Computed values

Mg2Cd4S2TeSe3 (#5)
functional: DFT-PBEsol
formation energy: -0.68 eV per atom

Hf5TiPdSb (#25)
functional: DFT (r2SCAN)
formation energy: -0.30 eV per atom

Ti4InGa (#12)
functional: hybrid DFT (HSE06)
remark: doubtful: it includes the strain energy of another functional's geometry
formation energy: -0.28 eV per atom

LiPrO2 (#14)
functional: MACE-MPA-0 (machine-learned potential)
formation energy: -2.89 eV per atom